DFT results

## orthorhombic Nd2Rh3Al9 (Cmcm), gap: HSE06, wavelength: 365, period: 100, width: 30, height: 150
PBEsol, with independent particles results
thin-film refractive index (n) at λ = 365 nm: 2.90
film k at 365 nm: 2.96